Relaxed structures from a DFT study of these cases:
- N on O's site with added H near the interface of amorphous SiO2 on amorphous InGaZnO4
- N on O's site near the interface of amorphous SiO2 on amorphous InGaZnO4

They can include metastable forms and reference structures, such as a clean host or a free molecule. Learned potentials proposed many of the starting structures, and made any amorphous part.

A periodic cell (Ga20In20NO149Si35Zn20, charge +2, net moment 1 μB), relaxed in r2SCAN:
245
Lattice="11 0 0 0 11 0 0 0 26.3236" pbc="T T T"
O 6.862 4.569 0
Si 9.266 10.104 0.145
O 4.692 10.296 0.087
O 7.575 9.986 0.202
O 6.703 1.923 0.414
O 1.482 7.484 0.478
O 9.708 0.555 0.575
Zn 8.836 2.189 0.597
O 4.62 3.772 0.554
Zn 0.42 5.77 0.575
Ga 6.23 0.193 0.689
O 2.146 2.559 0.72
O 2.034 10.45 0.816
In 5.348 5.819 0.87
O 9.515 6.056 0.973
O 6.553 7.512 1.157
O 9.936 9.028 1.2
Ga 0.804 8.685 1.838
In 8.539 7.541 1.902
Zn 2.991 3.911 1.974
O 9.04 3.346 2.14
In 1.881 1.046 2.16
O 1.055 4.781 2.224
O 5.974 10.867 2.47
Zn 4.612 9.402 2.616
O 4.303 5.429 2.668
O 2.715 8.415 2.726
Ga 10.675 3.669 2.868
O 10.923 7.502 3.127
O 0.377 2.013 3.241
O 5.944 2.901 3.17
O 0.673 10.18 3.189
O 3.426 10.938 3.341
O 3.069 2.543 3.443
Zn 7.811 2.638 3.385
O 8.109 8.609 3.639
Zn 3.682 6.995 3.707
Zn 7.405 10.372 3.709
Ga 5.589 4.594 3.782
O 7.045 5.726 3.894
Zn 0.78 5.944 3.946
In 4.931 1.271 3.974
Ga 2.259 9.693 4.014
O 8.523 0.974 4.121
O 5.086 8.298 4.254
In 10.569 0.557 4.46
O 10.386 4.513 4.556
In 9.917 8.325 4.776
Zn 6.824 7.496 4.866
O 2.405 6.268 4.956
Ga 2.428 2.265 5.177
O 6.185 10.938 5.21
O 4.789 4.648 5.435
In 8.463 5.014 5.355
O 7.3 3.269 5.549
O 1.373 0.806 5.584
O 2.529 9.193 5.705
O 8.613 7.03 5.847
O 9.857 10.127 5.781
O 4.092 1.768 5.893
Zn 4.997 9.395 5.937
O 0.195 7.274 6.111
In 7.71 1.135 6.158
O 1.799 3.705 6.161
Ga 3.143 5.04 6.252
Ga 1.937 7.643 6.524
Zn 10.892 3.656 6.573
Ga 5.712 3.655 6.761
O 6.21 8.06 6.912
N 9.535 2.183 6.965
O 9.472 4.95 7.348
In 1.977 10.661 7.292
O 3.12 6.512 7.413
O 6.171 1.942 7.527
Ga 9.96 6.846 7.456
O 4.219 10.21 7.536
Ga 4.54 1.031 7.639
O 6.637 5.003 7.716
Zn 9.823 10.224 7.746
O 4.018 4.034 7.761
O 7.791 10.811 7.919
Ga 7.426 8.897 8.015
Zn 5.388 6.56 8.061
O 9.186 8.378 8.209
O 1.662 8.757 8.2
O 9.111 2.4 8.27
O 2.816 1.394 8.38
O 0.289 0.126 8.514
Ga 2.623 3.23 8.607
Ga 8.071 4.14 8.593
O 0.775 3.499 8.801
O 0.329 6.407 8.75
Ga 6.979 1.095 9.264
In 2.295 7.102 9.407
Zn 10.947 1.796 9.496
O 4.472 7.531 9.469
O 5.141 0.655 9.591
Ga 10.819 4.916 9.614
In 4.792 9.543 9.717
O 7.037 2.988 9.787
O 6.823 8.917 9.752
O 8.984 4.961 9.982
Zn 0.868 9.652 9.966
O 3.436 3.148 10.362
Zn 5.327 3.758 10.455
In 3.146 1.081 10.727
O 6.13 5.597 10.698
O 2.976 10.034 10.716
O 3.182 5.811 10.756
O 7.717 0.512 10.854
O 10.236 10.162 10.882
O 1.122 1.327 11.09
O 1.34 8.066 11.132
In 8.325 9.436 11.1
O 9.84 2.333 11.334
O 0.52 4.962 11.318
Ga 7.887 5.71 11.337
Ga 4.731 6.654 11.298
Zn 2.379 4.304 11.543
O 8.761 7.263 11.748
In 7.814 2.402 11.813
Ga 10.615 0.67 11.924
O 4.797 8.394 12.054
O 5.681 2.549 12.187
In 0.259 6.866 12.431
Zn 10.539 3.773 12.517
O 7.734 4.4 12.634
In 2.734 8.935 12.68
O 3.395 1.263 12.87
O 4.571 5.645 13.113
O 7.554 9.449 13.088
Si 4.957 1.555 13.325
O 5.792 0.188 13.476
O 2.376 4.259 13.498
O 2.232 6.918 13.472
O 9.913 10.941 13.473
O 10.287 5.423 13.611
Ga 5.747 9.058 13.557
Zn 8.507 7.793 13.675
O 10.403 8.291 13.724
O 1.357 10.102 13.695
O 0.027 2.501 13.941
In 5.991 4.202 13.878
Zn 7.771 0.142 14.015
O 8.321 1.988 13.989
Si 3.146 5.666 13.954
Si 10.858 9.783 14.174
In 2.209 2.328 14.299
O 6.59 7.529 14.406
O 4.109 9.204 14.508
O 4.803 2.58 14.563
Si 9.654 2.41 14.873
Si 9.839 5.365 15.168
O 8.67 6.498 15.402
O 9.302 3.878 15.464
O 3.46 5.628 15.533
O 6.431 5.096 15.607
Si 7.015 6.563 15.655
O 10.415 9.885 15.748
O 9.939 1.44 16.12
O 0.101 5.679 16.105
Si 4.123 9.695 16.074
O 2.014 2.057 16.23
O 5.473 10.588 16.196
O 7.955 10.835 16.367
O 2.828 10.557 16.484
Si 9.589 10.95 16.634
O 4.378 3.7 17.083
Si 3.605 5.103 17.07
O 6.692 7.285 17.056
O 4.313 8.47 17.093
Si 6.562 0.197 17.208
Si 2.501 0.953 17.282
O 6.323 1.792 17.351
Si 0.59 5.532 17.635
O 2.101 4.954 17.661
Si 5.311 7.476 17.892
Si 4.994 2.519 17.978
O 4.473 6.104 18.001
O 3.849 1.376 18.093
O 9.91 10.75 18.186
O 0.57 7.027 18.261
O 1.332 0.742 18.369
O 10.576 4.576 18.465
O 6.532 10.517 18.671
Si 10.9 0.676 19.097
O 10.113 2.083 19.218
O 5.804 8.077 19.318
O 5.421 3.113 19.425
O 2.612 8.142 19.566
Si 10.348 3.59 19.73
Si 1.173 7.403 19.702
Si 5.911 9.614 19.871
O 4.377 9.982 20.257
O 3.143 3.989 20.382
O 1.389 6.034 20.522
O 0.188 8.399 20.51
O 0.122 0.033 20.55
O 0.668 3.526 20.647
Si 4.722 3.869 20.662
O 9.121 4.114 20.675
Si 3.343 8.875 20.82
O 5.25 5.391 20.86
Si 1.802 4.574 21.045
O 6.749 9.804 21.229
Si 0.601 9.726 21.36
O 2.197 9.661 21.649
O 4.053 7.711 21.721
O 4.96 3.036 22.024
Si 5.006 6.448 22.06
Si 8.826 3.986 22.262
O 6.476 6.993 22.414
O 7.541 3.058 22.524
O 1.947 4.71 22.643
O 10.881 9.754 22.788
Si 6.781 10.391 22.759
O 6.093 0.852 22.854
O 8.899 8.052 22.894
Si 6.113 2.45 22.985
O 10.162 3.442 22.992
O 8.534 5.425 23.024
O 8.366 10.624 23.072
Si 7.839 6.897 23.23
O 4.367 5.613 23.329
Si 9.449 9.489 23.438
O 6.105 9.406 23.831
Si 2.914 5.082 23.863
O 5.771 2.899 24.512
Si 10.554 3.435 24.565
O 2.314 6.361 24.682
O 0.724 2.353 24.824
O 2.955 3.725 24.773
O 7.536 6.924 24.84
O 9.673 9.489 25.033
O 2.973 0.944 25.148
O 2.769 9.109 25.071
O 10.882 4.922 25.179
O 9.113 3.157 25.305
Si 2.236 2.402 25.42
In 8.687 5.265 25.608
In 6.149 8.465 25.611
Si 2.694 7.585 25.672
Si 3.095 10.487 25.898
Si 5.931 3.234 26.08
O 4.249 7.299 26.155

A periodic cell (Ga20In20NO149Si35Zn20, charge +3), relaxed in r2SCAN:
245
Lattice="11 0 0 0 11 0 0 0 26.3236" pbc="T T T"
O 6.849 4.561 0.005
O 7.548 9.995 0.21
Si 9.241 10.117 0.151
O 4.613 10.283 0.171
O 6.678 1.92 0.423
Zn 0.415 5.773 0.547
O 1.476 7.474 0.496
O 9.684 0.559 0.618
Zn 8.816 2.194 0.586
O 4.605 3.767 0.568
Ga 6.186 0.19 0.676
O 2.106 2.546 0.73
O 1.931 10.415 0.824
In 5.345 5.819 0.861
O 9.514 6.019 0.992
O 6.577 7.492 1.153
O 9.917 9.03 1.192
Ga 0.794 8.734 1.82
In 8.561 7.527 1.911
Zn 2.981 3.898 1.954
In 1.782 1.039 2.159
O 9.038 3.321 2.168
O 1.049 4.793 2.224
O 5.928 10.889 2.463
Zn 4.524 9.432 2.563
O 4.287 5.439 2.661
O 2.639 8.448 2.753
Ga 10.669 3.694 2.881
O 10.883 7.536 3.119
O 5.962 2.905 3.224
O 0.6 10.222 3.239
O 0.373 2.052 3.307
O 3.358 10.958 3.311
Zn 7.81 2.554 3.355
O 3.066 2.564 3.45
Zn 3.655 7.019 3.666
O 8.089 8.579 3.664
Zn 7.317 10.309 3.682
Ga 5.57 4.608 3.761
In 4.872 1.278 3.925
O 7.037 5.723 3.913
Zn 0.803 6.004 3.87
Ga 2.191 9.744 4.046
O 8.413 0.905 4.189
O 5.057 8.298 4.206
In 10.517 0.634 4.564
O 10.373 4.593 4.56
In 9.902 8.342 4.787
Zn 6.787 7.499 4.863
O 2.397 6.294 4.953
Ga 2.438 2.274 5.182
O 6.038 10.869 5.173
O 4.823 4.674 5.434
In 8.417 4.997 5.352
O 1.453 0.768 5.597
O 7.317 3.218 5.687
O 2.562 9.188 5.712
O 9.875 10.11 5.848
O 4.121 1.819 5.901
O 8.621 7.003 5.897
Zn 4.878 9.358 5.92
In 7.488 1.029 6.14
O 0.187 7.269 6.118
O 1.894 3.748 6.174
Ga 3.197 5.081 6.227
N 10.205 2.202 6.283
Zn 0.037 3.999 6.509
Ga 1.93 7.641 6.506
Ga 5.69 3.639 6.77
O 6.183 8.086 6.882
O 9.336 1.967 7.123
In 1.965 10.641 7.326
O 9.419 4.875 7.385
O 3.162 6.55 7.397
Ga 9.935 6.861 7.452
Ga 4.48 1.018 7.636
O 6.112 1.908 7.582
O 4.187 10.2 7.576
O 6.557 5.095 7.68
O 4.04 4.066 7.782
Zn 9.82 10.186 7.799
O 7.754 10.806 7.918
Zn 5.274 6.617 7.985
Ga 7.39 8.881 8.026
O 1.621 8.743 8.212
O 9.154 8.361 8.261
O 2.788 1.405 8.403
O 0.273 0.145 8.548
Ga 2.649 3.249 8.613
Ga 7.954 4.377 8.621
O 0.344 6.347 8.685
O 0.778 3.481 8.835
Ga 6.916 1.054 9.28
In 2.289 7.094 9.412
O 4.459 7.532 9.486
O 5.108 0.638 9.646
Zn 0.163 1.76 9.605
Ga 10.824 4.91 9.635
O 7.178 2.981 9.675
O 6.82 8.929 9.771
In 4.783 9.528 9.79
O 8.987 5.031 9.993
Zn 0.896 9.636 10.02
O 3.466 3.146 10.361
Zn 5.371 3.742 10.478
O 6.162 5.575 10.699
O 3.19 5.79 10.741
O 7.741 0.508 10.825
In 3.208 1.089 10.787
O 2.949 10.042 10.753
O 10.268 10.177 10.913
O 1.353 8.037 11.145
In 8.349 9.435 11.112
O 1.199 1.359 11.249
O 9.886 2.322 11.286
O 0.53 4.961 11.328
Ga 4.74 6.63 11.296
Ga 7.902 5.74 11.386
Zn 2.399 4.29 11.554
In 7.86 2.381 11.795
O 8.775 7.285 11.775
Ga 10.642 0.67 11.98
O 4.815 8.385 12.047
O 5.724 2.494 12.089
Zn 10.529 3.783 12.516
In 0.297 6.853 12.475
O 7.777 4.377 12.623
In 2.753 8.924 12.718
O 3.461 1.297 12.916
O 4.606 5.615 13.099
O 7.587 9.453 13.096
Si 5.042 1.567 13.315
O 5.824 0.166 13.45
O 2.408 4.225 13.502
O 2.272 6.89 13.471
O 9.92 10.935 13.506
O 10.286 5.423 13.62
Ga 5.771 9.061 13.556
Zn 8.542 7.817 13.709
O 10.445 8.291 13.749
O 1.372 10.127 13.702
O 10.997 2.495 13.922
In 6.082 4.232 13.92
O 8.322 1.984 13.967
Si 3.185 5.632 13.956
Zn 7.772 0.129 14.08
Si 10.881 9.787 14.204
In 2.139 2.27 14.252
O 6.613 7.539 14.412
O 4.125 9.196 14.504
O 5.024 2.579 14.555
Si 9.633 2.414 14.877
Si 9.848 5.37 15.184
O 8.697 6.523 15.42
O 9.285 3.885 15.455
O 3.501 5.615 15.528
O 6.465 5.133 15.651
Si 7.041 6.602 15.686
O 10.437 9.889 15.773
O 9.932 1.443 16.117
O 0.123 5.661 16.105
Si 4.132 9.69 16.077
O 2.055 2.059 16.194
O 5.484 10.583 16.189
O 7.959 10.832 16.359
O 2.833 10.554 16.468
Si 9.593 10.953 16.648
O 4.399 3.688 17.075
Si 3.632 5.094 17.07
O 6.712 7.338 17.072
O 4.315 8.468 17.098
Si 6.564 0.186 17.22
Si 2.509 0.953 17.264
O 6.332 1.779 17.373
Si 0.611 5.529 17.641
O 2.126 4.959 17.656
Si 5.319 7.482 17.905
Si 4.999 2.511 17.988
O 4.507 6.096 17.993
O 3.849 1.37 18.087
O 9.899 10.758 18.2
O 1.317 0.755 18.326
O 0.58 7.026 18.259
O 10.594 4.573 18.463
O 6.53 10.493 18.674
Si 10.905 0.686 19.095
O 10.114 2.089 19.213
O 5.793 8.069 19.34
O 5.407 3.112 19.435
O 2.609 8.131 19.579
Si 10.349 3.593 19.732
Si 1.163 7.407 19.71
Si 5.902 9.607 19.887
O 4.367 9.977 20.267
O 3.133 4.019 20.377
O 0.152 0.05 20.544
O 1.356 6.04 20.54
O 0.178 8.415 20.502
O 0.662 3.526 20.658
Si 4.708 3.876 20.668
O 9.112 4.115 20.664
Si 3.337 8.868 20.835
O 5.255 5.39 20.879
Si 1.79 4.582 21.054
O 6.734 9.8 21.249
Si 0.599 9.735 21.36
O 4.042 7.704 21.74
O 2.191 9.651 21.666
O 4.925 3.038 22.032
Si 4.999 6.444 22.078
Si 8.807 3.989 22.248
O 6.462 7.007 22.44
O 7.51 3.079 22.517
O 1.942 4.705 22.653
O 10.864 9.778 22.782
Si 6.761 10.402 22.772
O 6.072 0.862 22.852
O 8.889 8.069 22.901
Si 6.089 2.458 22.981
O 10.135 3.431 22.985
O 8.534 5.434 23.008
O 8.345 10.64 23.081
Si 7.842 6.902 23.224
O 4.362 5.605 23.348
Si 9.435 9.511 23.437
Si 2.911 5.06 23.874
O 6.08 9.439 23.867
O 5.75 2.898 24.515
Si 10.53 3.429 24.554
O 2.313 6.327 24.717
O 0.693 2.343 24.826
O 2.94 3.697 24.782
O 7.547 6.921 24.84
O 9.658 9.523 25.035
O 2.739 9.09 25.085
O 2.925 0.917 25.179
O 10.861 4.917 25.168
O 9.089 3.158 25.303
Si 2.202 2.385 25.425
In 8.675 5.264 25.609
In 6.167 8.445 25.61
Si 2.685 7.567 25.686
Si 3.032 10.462 25.925
Si 5.912 3.231 26.079
O 4.245 7.307 26.174

A periodic cell (Ga20In20NO149Si35Zn20, charge +3, net moment 2 μB), relaxed in r2SCAN:
245
Lattice="11 0 0 0 11 0 0 0 26.3236" pbc="T T T"
O 6.858 4.552 0.001
O 7.564 9.974 0.203
Si 9.256 10.1 0.15
O 4.637 10.267 0.168
O 6.697 1.908 0.411
Zn 8.835 2.174 0.548
O 1.478 7.455 0.469
O 9.691 0.538 0.643
O 4.618 3.746 0.564
Zn 0.409 5.756 0.555
Ga 6.213 0.177 0.676
O 2.112 2.537 0.719
O 1.955 10.404 0.808
In 5.344 5.804 0.855
O 9.505 6.023 0.978
O 6.546 7.5 1.157
O 9.931 9.008 1.185
Ga 0.805 8.695 1.797
In 8.537 7.53 1.884
Zn 2.988 3.883 1.951
In 1.822 1.022 2.146
O 9.056 3.317 2.121
O 1.046 4.766 2.225
Zn 4.584 9.406 2.539
O 5.971 10.886 2.467
O 4.292 5.414 2.655
O 2.69 8.402 2.705
Ga 10.674 3.66 2.873
O 10.919 7.504 3.107
O 5.97 2.884 3.23
O 0.649 10.177 3.201
O 0.372 2.013 3.295
Zn 7.817 2.556 3.291
O 3.391 10.926 3.292
O 3.059 2.531 3.435
O 8.11 8.597 3.637
Zn 3.684 6.997 3.677
Zn 7.364 10.339 3.705
Ga 5.568 4.587 3.768
In 4.879 1.259 3.942
O 7.023 5.718 3.901
Zn 0.811 5.963 3.884
Ga 2.245 9.675 3.996
O 8.493 0.962 4.196
O 5.074 8.306 4.208
In 10.558 0.538 4.492
O 10.362 4.518 4.567
In 9.919 8.307 4.763
O 2.407 6.273 4.943
Zn 6.806 7.51 4.851
Ga 2.399 2.249 5.164
O 6.111 10.91 5.183
In 8.418 5.004 5.334
O 4.789 4.631 5.427
O 1.358 0.794 5.612
O 7.311 3.249 5.692
O 2.554 9.186 5.688
O 9.876 10.093 5.805
O 4.057 1.744 5.884
O 8.614 7.012 5.855
Zn 4.92 9.387 5.912
In 7.559 1.123 6.134
O 1.8 3.721 6.122
O 0.197 7.243 6.1
Ga 3.151 5.04 6.229
Zn 10.945 3.911 6.503
Ga 1.94 7.638 6.508
Ga 5.685 3.666 6.79
O 6.2 8.103 6.871
N 9.703 2.168 6.975
In 1.972 10.641 7.302
O 9.422 4.92 7.354
O 3.165 6.525 7.388
Ga 9.945 6.862 7.444
Ga 4.48 1.025 7.637
O 6.105 1.93 7.558
O 4.194 10.203 7.554
O 3.99 4.027 7.744
O 6.558 5.089 7.705
Zn 9.852 10.202 7.762
O 7.807 10.868 7.874
Zn 5.29 6.637 7.983
Ga 7.412 8.928 7.988
O 9.299 2.313 8.154
O 9.166 8.383 8.211
O 1.645 8.728 8.175
O 2.786 1.396 8.408
O 0.309 0.098 8.559
Ga 2.634 3.234 8.645
Ga 7.971 4.314 8.615
O 0.332 6.369 8.702
O 0.781 3.494 8.819
Ga 6.921 1.091 9.275
In 2.289 7.102 9.405
O 4.462 7.546 9.477
O 5.111 0.651 9.623
Zn 0.083 1.762 9.57
Ga 10.826 4.915 9.633
O 7.094 3.005 9.717
O 6.832 8.981 9.727
In 4.785 9.542 9.768
O 8.985 5.007 9.983
Zn 0.89 9.659 10.017
O 3.46 3.151 10.377
Zn 5.356 3.761 10.498
O 6.153 5.597 10.707
O 3.192 5.8 10.732
O 2.955 10.042 10.741
O 7.728 0.529 10.822
In 3.183 1.088 10.777
O 10.254 10.188 10.918
O 1.345 8.053 11.13
In 8.338 9.455 11.105
O 1.168 1.354 11.191
O 9.867 2.336 11.321
O 0.528 4.97 11.327
Ga 4.736 6.648 11.296
Ga 7.899 5.738 11.373
Zn 2.393 4.31 11.558
In 7.843 2.394 11.812
O 8.77 7.289 11.755
Ga 10.633 0.685 11.98
O 4.813 8.401 12.042
O 5.709 2.52 12.134
Zn 10.534 3.788 12.526
In 0.278 6.87 12.457
O 7.758 4.393 12.629
In 2.748 8.934 12.707
O 3.435 1.288 12.907
O 4.59 5.633 13.1
O 7.574 9.464 13.087
Si 5.008 1.569 13.328
O 5.814 0.183 13.47
O 2.393 4.247 13.504
O 2.257 6.908 13.465
O 9.913 10.945 13.509
O 10.283 5.433 13.614
Ga 5.764 9.07 13.556
Zn 8.528 7.819 13.691
O 10.427 8.298 13.741
O 1.363 10.124 13.692
O 0.011 2.498 13.934
In 6.046 4.227 13.91
O 8.321 1.993 13.982
Si 3.17 5.654 13.957
Zn 7.773 0.138 14.078
Si 10.872 9.791 14.198
In 2.168 2.304 14.281
O 6.608 7.543 14.402
O 4.119 9.202 14.503
O 4.933 2.593 14.563
Si 9.643 2.418 14.881
Si 9.846 5.378 15.178
O 8.688 6.523 15.413
O 9.298 3.891 15.46
O 3.488 5.629 15.53
O 6.452 5.13 15.635
Si 7.033 6.599 15.672
O 10.438 9.891 15.771
O 9.934 1.447 16.124
O 0.12 5.681 16.099
Si 4.128 9.695 16.075
O 2.038 2.07 16.218
O 5.485 10.578 16.192
O 7.961 10.833 16.359
O 2.834 10.567 16.467
Si 9.595 10.955 16.647
O 4.393 3.696 17.075
Si 3.625 5.101 17.07
O 6.701 7.335 17.058
O 4.305 8.471 17.097
Si 6.566 0.19 17.215
Si 2.508 0.959 17.274
O 6.331 1.784 17.358
Si 0.606 5.537 17.634
O 2.119 4.962 17.654
Si 5.314 7.486 17.897
Si 5.002 2.517 17.98
O 4.499 6.101 17.995
O 3.853 1.376 18.09
O 9.902 10.757 18.199
O 1.325 0.748 18.343
O 0.58 7.029 18.262
O 10.588 4.577 18.451
O 6.535 10.506 18.675
Si 10.905 0.685 19.097
O 10.113 2.089 19.21
O 5.798 8.075 19.329
O 5.424 3.117 19.425
O 2.616 8.133 19.578
Si 10.353 3.596 19.719
Si 1.171 7.407 19.709
Si 5.909 9.611 19.881
O 4.376 9.98 20.268
O 3.149 4.022 20.364
O 0.145 0.05 20.549
O 1.368 6.042 20.541
O 0.186 8.414 20.504
O 0.674 3.525 20.633
Si 4.723 3.88 20.656
O 9.123 4.124 20.66
Si 3.344 8.871 20.832
O 5.27 5.395 20.869
Si 1.801 4.578 21.039
O 6.744 9.793 21.243
Si 0.605 9.736 21.358
O 4.052 7.707 21.737
O 2.198 9.656 21.661
O 4.943 3.043 22.021
Si 5.008 6.445 22.069
Si 8.822 3.99 22.243
O 6.47 7.005 22.442
O 7.529 3.073 22.511
O 1.952 4.68 22.64
O 6.084 0.86 22.838
O 10.874 9.773 22.782
Si 6.769 10.398 22.764
O 8.899 8.063 22.907
Si 6.104 2.456 22.97
O 10.157 3.437 22.971
O 8.54 5.428 23.018
O 8.352 10.633 23.082
Si 7.848 6.899 23.229
O 4.37 5.598 23.334
Si 9.446 9.507 23.436
Si 2.919 5.051 23.858
O 6.081 9.441 23.86
O 5.765 2.891 24.505
Si 10.547 3.421 24.54
O 2.311 6.324 24.683
O 0.709 2.332 24.812
O 2.952 3.695 24.777
O 7.549 6.918 24.844
O 9.68 9.526 25.032
O 2.759 9.081 25.072
O 2.951 0.912 25.173
O 10.871 4.902 25.172
O 9.1 3.142 25.273
Si 2.218 2.378 25.415
In 8.682 5.249 25.594
In 6.154 8.438 25.598
Si 2.689 7.553 25.661
Si 3.055 10.452 25.914
Si 5.925 3.219 26.071
O 4.248 7.281 26.148

A periodic cell (Ga20In20NO149Si35Zn20, charge +1), relaxed in r2SCAN:
245
Lattice="11 0 0 0 11 0 0 0 26.3236" pbc="T T T"
O 6.89 4.579 0.063
Si 9.289 10.048 0.113
O 7.602 9.999 0.184
O 9.803 0.505 0.433
Zn 8.939 2.12 0.411
O 6.744 1.933 0.454
Zn 0.463 5.806 0.539
O 1.504 7.531 0.482
O 4.637 3.782 0.555
Ga 6.25 0.189 0.693
O 2.175 2.574 0.687
O 2.141 10.49 0.789
In 5.371 5.828 0.948
O 9.565 6.084 0.985
O 6.613 7.501 1.143
O 9.934 9.018 1.214
O 9.089 3.358 1.893
Ga 0.799 8.672 1.876
Zn 3.004 3.936 1.988
In 8.565 7.521 1.976
In 1.907 1.056 2.128
O 1.09 4.812 2.165
O 5.961 10.852 2.464
Ga 10.668 3.708 2.743
O 4.338 5.427 2.727
Zn 4.603 9.415 2.72
O 2.712 8.425 2.776
Zn 7.757 2.616 2.971
O 0.345 2.038 3.11
O 0.687 10.226 3.107
O 5.915 2.929 3.151
O 10.893 7.526 3.154
O 3.037 2.548 3.434
O 3.42 10.947 3.372
O 8.086 8.637 3.665
Zn 7.416 10.419 3.744
Zn 3.682 6.99 3.761
Ga 5.647 4.599 3.899
O 7.074 5.783 3.852
O 8.461 1.107 3.99
In 4.891 1.312 3.984
Zn 0.746 5.94 3.959
Ga 2.218 9.731 4.038
In 10.511 0.61 4.322
O 5.077 8.317 4.342
O 10.323 4.558 4.382
In 9.88 8.322 4.829
Zn 6.826 7.508 4.912
O 2.361 6.287 4.954
O 6.188 0.037 5.203
Ga 2.357 2.274 5.17
In 8.506 5.012 5.327
O 1.286 0.816 5.543
O 7.095 3.493 5.526
O 4.724 4.764 5.487
O 9.773 10.193 5.625
O 2.358 9.217 5.728
O 4.004 1.755 5.881
O 8.571 7.024 5.89
In 7.596 1.442 6.04
Zn 5.098 9.45 5.995
O 1.698 3.721 6.11
O 0.128 7.2 6.098
Ga 3.041 5.063 6.289
Ga 1.839 7.646 6.533
Zn 10.845 3.497 6.702
N 9.494 2.061 6.916
Ga 5.64 3.813 6.852
O 6.339 8.178 6.979
O 9.475 4.926 7.339
In 1.909 10.676 7.317
Zn 9.74 0.074 7.361
O 6.102 2.067 7.502
O 2.91 6.493 7.464
Ga 9.933 6.815 7.488
O 4.168 10.234 7.501
Ga 4.51 1.073 7.626
O 3.921 4.042 7.769
O 6.655 5.051 7.84
O 7.751 10.92 7.868
Ga 7.642 9.032 8.011
O 1.556 8.756 8.196
O 9.036 2.394 8.342
Zn 5.715 6.696 8.278
O 9.351 8.41 8.272
O 2.774 1.387 8.394
O 0.213 0.12 8.524
Ga 8.098 4.083 8.609
Ga 2.587 3.217 8.668
O 0.737 3.496 8.804
O 0.275 6.45 8.834
Ga 6.998 1.133 9.233
In 2.308 7.157 9.439
O 5.155 0.69 9.499
Zn 10.859 1.798 9.511
O 4.486 7.548 9.47
Zn 0.082 9.229 9.457
Ga 10.817 4.925 9.65
In 4.861 9.575 9.618
O 6.861 8.883 9.69
O 7.011 2.982 9.836
O 8.985 4.93 10.014
O 3.415 3.112 10.398
Zn 5.308 3.724 10.487
In 3.091 1.024 10.73
O 6.116 5.576 10.691
O 3.175 5.817 10.782
O 3.251 10.018 10.848
O 7.63 0.48 10.867
O 10.116 10.037 10.884
O 1.089 1.314 11.087
O 1.294 8.079 11.114
In 8.192 9.415 11.187
O 0.534 4.909 11.345
Ga 4.733 6.624 11.328
O 9.806 2.252 11.363
Ga 7.865 5.668 11.356
Zn 2.402 4.296 11.583
In 7.786 2.353 11.835
O 8.643 7.255 11.781
Ga 10.614 0.545 11.855
O 4.843 8.283 12.145
O 5.658 2.549 12.228
Zn 10.53 3.709 12.504
In 0.331 6.833 12.456
In 2.745 8.933 12.618
O 7.725 4.359 12.655
O 3.359 1.278 12.889
O 4.588 5.58 13.144
O 7.533 9.423 13.207
Si 4.923 1.544 13.35
O 5.769 0.189 13.502
O 2.368 4.257 13.545
O 2.273 6.909 13.492
O 9.94 10.901 13.451
O 10.283 5.395 13.6
Ga 5.743 8.955 13.63
Zn 8.519 7.741 13.707
O 10.409 8.242 13.73
O 1.381 10.039 13.722
In 6.001 4.159 13.92
O 8.326 1.957 14.029
O 0.039 2.497 13.97
Si 3.169 5.648 13.983
Zn 7.715 0.141 14.066
Si 10.869 9.741 14.162
In 2.195 2.317 14.325
O 6.608 7.448 14.472
O 4.779 2.557 14.603
O 4.124 9.171 14.559
Si 9.669 2.383 14.889
Si 9.872 5.328 15.164
O 9.327 3.851 15.49
O 8.71 6.455 15.452
O 3.495 5.629 15.566
O 6.481 5.021 15.662
Si 7.058 6.491 15.711
O 10.412 9.85 15.738
O 9.966 1.411 16.136
O 0.159 5.642 16.077
Si 4.151 9.675 16.109
O 5.486 10.594 16.228
O 2.027 2.021 16.262
O 7.971 10.822 16.391
O 2.85 10.518 16.539
Si 9.61 10.92 16.633
O 4.4 3.69 17.119
Si 3.634 5.096 17.096
O 6.742 7.214 17.116
O 4.383 8.459 17.134
Si 6.584 0.192 17.232
Si 2.526 0.925 17.312
O 6.351 1.787 17.384
Si 0.617 5.515 17.616
O 2.129 4.943 17.685
Si 5.358 7.448 17.931
Si 5.015 2.504 18.005
O 4.493 6.092 18.042
O 3.874 1.359 18.117
O 0.581 7.013 18.239
O 9.945 10.716 18.185
O 1.371 0.707 18.416
O 10.593 4.561 18.434
O 6.564 10.503 18.691
Si 10.92 0.649 19.102
O 10.146 2.064 19.199
O 5.846 8.061 19.356
O 5.436 3.087 19.459
O 2.617 8.159 19.533
Si 10.368 3.576 19.699
Si 1.19 7.4 19.675
Si 5.939 9.606 19.889
O 4.399 9.975 20.255
O 3.163 3.962 20.436
O 1.433 6.036 20.494
O 0.201 8.384 20.493
O 0.102 0.017 20.567
O 0.683 3.539 20.624
O 9.121 4.086 20.621
Si 4.745 3.849 20.695
Si 3.35 8.875 20.797
O 5.269 5.375 20.863
Si 1.814 4.58 21.051
O 6.772 9.823 21.244
Si 0.606 9.706 21.356
O 2.206 9.661 21.628
O 4.044 7.698 21.69
Si 5.01 6.45 22.044
O 5.002 3.027 22.061
Si 8.841 3.978 22.212
O 6.47 7.01 22.397
O 7.59 3.009 22.499
O 1.931 4.754 22.65
O 8.901 8.024 22.84
O 10.901 9.708 22.794
Si 6.813 10.38 22.784
O 6.126 0.84 22.915
O 10.212 3.49 22.921
O 8.514 5.414 22.934
Si 6.163 2.441 23.013
O 8.402 10.601 23.095
Si 7.841 6.874 23.197
O 4.368 5.628 23.314
Si 9.463 9.434 23.43
O 6.145 9.366 23.826
Si 2.92 5.109 23.864
O 5.852 2.919 24.537
Si 10.579 3.494 24.498
O 2.985 3.742 24.749
O 2.342 6.381 24.707
O 0.74 2.409 24.789
O 7.556 6.889 24.808
O 2.816 9.122 25.048
O 9.667 9.357 25.024
O 2.985 0.97 25.081
O 10.881 4.97 25.145
O 9.116 3.197 25.191
Si 2.255 2.422 25.392
In 6.181 8.454 25.621
In 8.7 5.275 25.657
Si 2.73 7.617 25.689
Si 3.154 10.521 25.848
Si 5.965 3.25 26.113
O 4.275 7.312 26.192
O 4.761 10.341 26.296
